First-principles data

Q: What does DFT (PBEsol) give for SnAgNi2 (Ama2, orthorhombic)?
A: The lowest zone-centre optic mode frequency (negative when imaginary) is 45.96 1/cm.

Task: estimate the v2-sregTM result for a (11-20) film of NbPtCu (about 9 Å thick).
Answer: E_vac − EF 4.8 eV